DFT results

[r²SCAN+U] Ba10MnRu4O20 (I4/mmm): vibrational contribution to the free energy at 50 K = 48 meV/atom, vibrational contribution to the free energy at 100 K = 45 meV/atom, vibrational contribution to the free energy at 200 K = 32 meV/atom, vibrational contribution to the free energy at 298 K = 10 meV/atom, vibrational contribution to the free energy at 600 K = -97 meV/atom, vibrational contribution to the free energy at 1000 K = -298 meV/atom
[DFT (r2SCAN)] CaRu2O6 (#162): vibrational contribution to the free energy at 50 K = 68 meV/atom, vibrational contribution to the free energy at 100 K = 67 meV/atom, vibrational contribution to the free energy at 200 K = 59 meV/atom, vibrational contribution to the free energy at 298 K = 44 meV/atom, vibrational contribution to the free energy at 600 K = -39 meV/atom, vibrational contribution to the free energy at 1000 K = -203 meV/atom
[DFT (r2SCAN)] ZnNbF6 (#149): vibrational contribution to the free energy at 50 K = 50 meV/atom, vibrational contribution to the free energy at 100 K = 47 meV/atom, vibrational contribution to the free energy at 200 K = 34 meV/atom, vibrational contribution to the free energy at 298 K = 12 meV/atom, vibrational contribution to the free energy at 600 K = -96 meV/atom, vibrational contribution to the free energy at 1000 K = -295 meV/atom
[DFT (r2SCAN)] CdGa4As4S (#160): vibrational contribution to the free energy at 50 K = 33 meV/atom, vibrational contribution to the free energy at 100 K = 29 meV/atom, vibrational contribution to the free energy at 200 K = 10 meV/atom, vibrational contribution to the free energy at 298 K = -20 meV/atom, vibrational contribution to the free energy at 600 K = -153 meV/atom, vibrational contribution to the free energy at 1000 K = -389 meV/atom
[DFT (r2SCAN)] InAsO3 (#160): vibrational contribution to the free energy at 50 K = 63 meV/atom, vibrational contribution to the free energy at 100 K = 60 meV/atom, vibrational contribution to the free energy at 200 K = 48 meV/atom, vibrational contribution to the free energy at 298 K = 29 meV/atom, vibrational contribution to the free energy at 600 K = -68 meV/atom, vibrational contribution to the free energy at 1000 K = -252 meV/atom
[DFT (r2SCAN)] K2S3O6 (#62): vibrational contribution to the free energy at 50 K = 77 meV/atom, vibrational contribution to the free energy at 100 K = 73 meV/atom, vibrational contribution to the free energy at 200 K = 58 meV/atom, vibrational contribution to the free energy at 298 K = 35 meV/atom, vibrational contribution to the free energy at 600 K = -68 meV/atom, vibrational contribution to the free energy at 1000 K = -258 meV/atom
[DFT (r2SCAN)] Na2S5 (Pnma): vibrational contribution to the free energy at 50 K = 36 meV/atom, vibrational contribution to the free energy at 100 K = 32 meV/atom, vibrational contribution to the free energy at 200 K = 13 meV/atom, vibrational contribution to the free energy at 298 K = -16 meV/atom, vibrational contribution to the free energy at 600 K = -147 meV/atom, vibrational contribution to the free energy at 1000 K = -379 meV/atom
[r²SCAN+U] Mg3MnO2(BO3)2 (C2/m): vibrational contribution to the free energy at 50 K = 96 meV/atom, vibrational contribution to the free energy at 100 K = 96 meV/atom, vibrational contribution to the free energy at 200 K = 92 meV/atom, vibrational contribution to the free energy at 298 K = 82 meV/atom, vibrational contribution to the free energy at 600 K = 21 meV/atom, vibrational contribution to the free energy at 1000 K = -111 meV/atom
[r²SCAN+U] AlWO4 (#14): vibrational contribution to the free energy at 50 K = 79 meV/atom, vibrational contribution to the free energy at 100 K = 78 meV/atom, vibrational contribution to the free energy at 200 K = 72 meV/atom, vibrational contribution to the free energy at 298 K = 60 meV/atom, vibrational contribution to the free energy at 600 K = -11 meV/atom, vibrational contribution to the free energy at 1000 K = -158 meV/atom
[r²SCAN+rVV10] NaAcS2 (#141): vibrational contribution to the free energy at 50 K = 27 meV/atom, vibrational contribution to the free energy at 100 K = 23 meV/atom, vibrational contribution to the free energy at 200 K = 1 meV/atom, vibrational contribution to the free energy at 298 K = -32 meV/atom, vibrational contribution to the free energy at 600 K = -176 meV/atom, vibrational contribution to the free energy at 1000 K = -426 meV/atom
[DFT (r2SCAN)] CdPtF6 (#148): vibrational contribution to the free energy at 50 K = 52 meV/atom, vibrational contribution to the free energy at 100 K = 49 meV/atom, vibrational contribution to the free energy at 200 K = 34 meV/atom, vibrational contribution to the free energy at 298 K = 11 meV/atom, vibrational contribution to the free energy at 600 K = -99 meV/atom, vibrational contribution to the free energy at 1000 K = -302 meV/atom
[DFT (r2SCAN)] RhSi (#14): vibrational contribution to the free energy at 50 K = 46 meV/atom, vibrational contribution to the free energy at 100 K = 44 meV/atom, vibrational contribution to the free energy at 200 K = 33 meV/atom, vibrational contribution to the free energy at 298 K = 12 meV/atom, vibrational contribution to the free energy at 600 K = -93 meV/atom, vibrational contribution to the free energy at 1000 K = -289 meV/atom
[DFT (r2SCAN)] LiErGe (#189): vibrational contribution to the free energy at 50 K = 37 meV/atom, vibrational contribution to the free energy at 100 K = 34 meV/atom, vibrational contribution to the free energy at 200 K = 16 meV/atom, vibrational contribution to the free energy at 298 K = -12 meV/atom, vibrational contribution to the free energy at 600 K = -139 meV/atom, vibrational contribution to the free energy at 1000 K = -365 meV/atom
[r²SCAN+rVV10] Na3TlBr6 (#14): vibrational contribution to the free energy at 50 K = 17 meV/atom, vibrational contribution to the free energy at 100 K = 8 meV/atom, vibrational contribution to the free energy at 200 K = -23 meV/atom, vibrational contribution to the free energy at 298 K = -66 meV/atom, vibrational contribution to the free energy at 600 K = -243 meV/atom, vibrational contribution to the free energy at 1000 K = -538 meV/atom
[r²SCAN+U] MnSn(PO4)2 (#11): vibrational contribution to the free energy at 50 K = 90 meV/atom, vibrational contribution to the free energy at 100 K = 88 meV/atom, vibrational contribution to the free energy at 200 K = 81 meV/atom, vibrational contribution to the free energy at 298 K = 67 meV/atom, vibrational contribution to the free energy at 600 K = -7 meV/atom, vibrational contribution to the free energy at 1000 K = -157 meV/atom
[r²SCAN+rVV10] KGaCl4 (#52): vibrational contribution to the free energy at 50 K = 29 meV/atom, vibrational contribution to the free energy at 100 K = 23 meV/atom, vibrational contribution to the free energy at 200 K = -2 meV/atom, vibrational contribution to the free energy at 298 K = -37 meV/atom, vibrational contribution to the free energy at 600 K = -187 meV/atom, vibrational contribution to the free energy at 1000 K = -444 meV/atom
[r²SCAN+rVV10] Sn3Te4 (#166): vibrational contribution to the free energy at 50 K = 15 meV/atom, vibrational contribution to the free energy at 100 K = 6 meV/atom, vibrational contribution to the free energy at 200 K = -27 meV/atom, vibrational contribution to the free energy at 298 K = -72 meV/atom, vibrational contribution to the free energy at 600 K = -254 meV/atom, vibrational contribution to the free energy at 1000 K = -555 meV/atom
[DFT (r2SCAN)] Fe2C2N3H3F5 (#15): vibrational contribution to the free energy at 50 K = 134 meV/atom, vibrational contribution to the free energy at 100 K = 133 meV/atom, vibrational contribution to the free energy at 200 K = 124 meV/atom, vibrational contribution to the free energy at 298 K = 109 meV/atom, vibrational contribution to the free energy at 600 K = 34 meV/atom, vibrational contribution to the free energy at 1000 K = -110 meV/atom
[r²SCAN+rVV10] Hg2SnSiAs4 (#82): vibrational contribution to the free energy at 50 K = 28 meV/atom, vibrational contribution to the free energy at 100 K = 21 meV/atom, vibrational contribution to the free energy at 200 K = -5 meV/atom, vibrational contribution to the free energy at 298 K = -41 meV/atom, vibrational contribution to the free energy at 600 K = -195 meV/atom, vibrational contribution to the free energy at 1000 K = -458 meV/atom
[DFT (r2SCAN)] ZnCoON (#129): vibrational contribution to the free energy at 50 K = 61 meV/atom, vibrational contribution to the free energy at 100 K = 60 meV/atom, vibrational contribution to the free energy at 200 K = 50 meV/atom, vibrational contribution to the free energy at 298 K = 32 meV/atom, vibrational contribution to the free energy at 600 K = -59 meV/atom, vibrational contribution to the free energy at 1000 K = -235 meV/atom
[DFT (r2SCAN)] RbLi6(BO3)2F (#62): vibrational contribution to the free energy at 50 K = 88 meV/atom, vibrational contribution to the free energy at 100 K = 87 meV/atom, vibrational contribution to the free energy at 200 K = 79 meV/atom, vibrational contribution to the free energy at 298 K = 65 meV/atom, vibrational contribution to the free energy at 600 K = -10 meV/atom, vibrational contribution to the free energy at 1000 K = -161 meV/atom
[DFT (r2SCAN)] Cd4Be3Si3O12S (#218): vibrational contribution to the free energy at 50 K = 86 meV/atom, vibrational contribution to the free energy at 100 K = 84 meV/atom, vibrational contribution to the free energy at 200 K = 76 meV/atom, vibrational contribution to the free energy at 298 K = 61 meV/atom, vibrational contribution to the free energy at 600 K = -17 meV/atom, vibrational contribution to the free energy at 1000 K = -172 meV/atom
[DFT (r2SCAN)] MgHfRh2 (#225): vibrational contribution to the free energy at 50 K = 33 meV/atom, vibrational contribution to the free energy at 100 K = 30 meV/atom, vibrational contribution to the free energy at 200 K = 14 meV/atom, vibrational contribution to the free energy at 298 K = -14 meV/atom, vibrational contribution to the free energy at 600 K = -141 meV/atom, vibrational contribution to the free energy at 1000 K = -368 meV/atom
[DFT (r2SCAN)] La2Pd2AsPO2 (#99): vibrational contribution to the free energy at 50 K = 36 meV/atom, vibrational contribution to the free energy at 100 K = 32 meV/atom, vibrational contribution to the free energy at 200 K = 13 meV/atom, vibrational contribution to the free energy at 298 K = -16 meV/atom, vibrational contribution to the free energy at 600 K = -146 meV/atom, vibrational contribution to the free energy at 1000 K = -377 meV/atom